Simulation summary

Calculations on In$_{2}$GaPAs$_{2}$ in Imm2 with SevenNet-0 (machine-learned potential) yield a shear modulus (Hill average) of 22.46 GPa and a Young's modulus (Hill average) of 58.91 GPa.
Calculations on La$_{2}$AlNiO$_{6}$ in P4/mmm with MACE-MPA-0 (machine-learned potential) yield a shear modulus (Hill average) of 101.8 GPa, a Young's modulus (Hill average) of 257.5 GPa, an elastic constant C11 of 309.9 GPa, an elastic constant C12 of 121.5 GPa, an elastic constant C13 of 128.0 GPa and an elastic constant C33 of 270.3 GPa.